Simulation summary

Crystal  Symmetry  Functional  D(E) averaged from about 0.4 eV below to about 0.4 eV above E_F [states/eV per atom]  Near-E_F spin polarization [%]  Maximum atom-resolved spin moment [Bohr magnetons]
Co3N  P6322  PBEsol  1.246  -42.70  0.834